DFT results

crystal, symmetry, theory, E_form [eV per atom]
YInSe3, "R3m, #160", optB86b-vdW, -1.20